DFT results

Compound & Space group & System & Method & Remark & Result \\
\hline
FePtNi$_2$ & Pmma, #51 & - & PBEsol & - & DOS near E$_F$ (about ±0.2 eV) 0.796 states/eV per atom; spin polarisation in the vicinity of the Fermi level -56.09 %; Voigt–Reuss–Hill shear modulus 101.3 GPa; VRH-averaged elastic modulus E 265.2 GPa; largest atomic spin magnetic moment 2.976 μ_B; ν$_H$ 0.309 \\
Ti$_3$IrSi$_4$ & Pm, #6 & -1% strain applied along the [001] axis & LDA & - & DOS near E$_F$ (about ±0.2 eV) 0.539 states/eV per atom; elastic strain energy 0.589 meV/atom; axial stress under uniaxial loading (tensile positive) -1.382 GPa \\
TiNbCo$_6$ & P4/mmm, #123 & (001) plane strained biaxially by +1.5% & PBEsol & - & DOS near E$_F$ (about ±0.2 eV) 1.151 states/eV per atom; elastic strain energy 5.096 meV/atom; average in-plane stress (tensile positive) 4.949 GPa \\
BaLaSi$_4$ & P2/m, #10 & - & PBE & - & DOS near E$_F$ (about ±0.2 eV) 0.492 states/eV per atom \\
NbMoTe$_4$ & Cm, #8 & - & r²SCAN+rVV10+SOC & - & DOS near E$_F$ (about ±0.2 eV) 0.537 states/eV per atom \\
SiBC & P$\bar{6}$m2, #187 & lattice parameters set to GaBC values & rev-vdW-DF2 & - & DOS near E$_F$ (about ±0.2 eV) 0.255 states/eV per atom; average Fermi velocity 10.81 10⁵ m/s \\
Y$_2$PtZn & P4/mmm, #123 & - & r2SCAN & - & DOS near E$_F$ (about ±0.2 eV) 0.530 states/eV per atom; average Fermi velocity 5.147 10⁵ m/s \\
Al$_4$N$_2$PAs & Imm2, #44 & - & LDA & doubtful & DOS near E$_F$ (about ±0.2 eV) 0.024 states/eV per atom \\
Sc$_6$HgAlC$_2$ & P4/mmm, #123 & -2.25% (001) biaxial strain, out-of-plane dimension fixed & PBEsol & - & DOS near E$_F$ (about ±0.2 eV) 0.660 states/eV per atom; elastic strain energy 17.02 meV/atom; average in-plane stress (tensile positive) -6.959 GPa \\
CoNi$_2$Si$_6$ & I4/mmm, #139 & - & r2SCAN & - & DOS near E$_F$ (about ±0.2 eV) 0.139 states/eV per atom \\
NaCuH$_2$O$_2$ & P$\bar{4}$m2, #115 & - & LDA & doubtful & DOS near E$_F$ (about ±0.2 eV) 0.091 states/eV per atom \\
HfNbN$_2$ & C2/m, #12 & -1.2% strain applied along the [100] axis & PBEsol & - & DOS near E$_F$ (about ±0.2 eV) 0.342 states/eV per atom \\